| Formula | Case | Method | Remark | Initial-state In 1s binding energy relative to the average for indium in the defect-free film [eV] | Defect-induced initial-state shift in the In 1s binding energy of the same atom [eV] |
|---|---|---|---|---|---|
| amorphous phase of In-Ga-Zn-O with 4:1:1 cation stoichiometry | In atom (bonded to 5 O; 3.14 Å from the defect) at an O vacancy (charge 0; the missing O was bonded to 3 In; nearest metals In at 1.7 Å, In at 2.1 Å, In at 2.5 Å, In at 3.1 Å and In at 3.1 Å) | r2SCAN | not checked against measurements; a learned potential made the glass; it may ionize in a larger cell; with the core hole its sign may differ | 0.00 | 0.19 |
| amorphous indium-gallium oxide (3:1 In:Ga) | In atom (bonded to 5 O; 3.23 Å from the defect) at interstitial H (charge -1; as a hydroxyl; nearest metals In at 2.6 Å, In at 2.6 Å, In at 2.9 Å, In at 3.2 Å and In at 3.5 Å) | r2SCAN | not checked against measurements; a learned potential made the glass; metals trap two of the electrons, and in HSE06 such forms are almost never as stable as charge +1; without the cell's charged background, about 0.2 eV higher per unit of positive charge; with the core hole its sign may differ | -0.06 | -0.04 |
| amorphous In-Zn oxide (In:Zn = 2:1) | In atom (bonded to 5 O; 3.90 Å from the defect) at interstitial H (charge +1; as a hydroxyl; nearest metals Zn at 2.3 Å, In at 2.6 Å, In at 2.7 Å, In at 2.8 Å and In at 3.0 Å) | r2SCAN | not checked against measurements; a learned potential made the glass; without the cell's charged background, about 0.2 eV higher per unit of positive charge; with the core hole its sign may differ | 0.23 | 0.08 |
| a-InGaZnO4 (low density, 4.75 g/cc) | In atom (bonded to 4 O; 3.55 Å from the defect) at an O vacancy (charge +2; the missing O was bonded to 1 In, 1 Ga and 2 Zn; nearest metals Zn at 1.9 Å, Ga at 2.2 Å, In at 2.6 Å, Zn at 2.7 Å and Zn at 3.0 Å) | r2SCAN | not checked against measurements; a learned potential made the glass; includes a lasting rearrangement of the glass; without the cell's charged background, about 0.2 eV higher per unit of positive charge; with the core hole its sign may differ | 0.50 | 0.02 |